DFT-LDA gives LaAlF$_{6}$ (lanthanum aluminum fluoride) (space group Fm$\bar{3}$m) (-2% strain applied along the [110] axis) a computed E$_{g}$ (direct) of 6.504 eV.

HSE12 gives Al$_{2}$Ga$_{3}$N$_{3}$As$_{2}$ (space group C2) (+3% (001) biaxial strain, out-of-plane dimension fixed) a computed E$_{g}$ (direct) of 1.986 eV.

MVS gives cubic double perovskite ScPb$_{2}$TaO$_{6}$ a computed E$_{g}$ (direct) of 3.026 eV.

HSE06+D3 gives BiNS2F6 (space group Cmmm) (+0.75% shear strain between [100] and [010]) a computed E$_{g}$ (direct) of 3.065 eV, an E(ε) − E(0) of 0.023 meV/atom and a σ$_{shear}$ of 0.037 GPa.

HSE06 hybrid DFT predicts that Al$_{5}$B$_{2}$P$_{2}$As$_{5}$ (space group R3m) (+2% isotropic strain within the (0001) plane) has a computed E$_{g}$ (direct) of 1.009 eV.

optB88-vdW gives Hf4ZrSSe9 (space group Cm) a computed E$_{g}$ (direct) of 0.711 eV.

HSE06 hybrid DFT predicts that Hg$_{2}$Be$_{3}$Se$_{3}$Te$_{2}$ (space group Cm) (under uniaxial strain of +2% in the [010] direction, other dimensions fixed) has a computed E$_{g}$ (direct) of 1.448 eV, an E(ε) − E(0) of 2.719 meV/atom and an applied uniaxial stress (σ > 0 for tension) of 1.823 GPa.

HSE06 hybrid DFT gives beta-copper aluminum oxide a computed E$_{g}$ (direct) of 1.925 eV.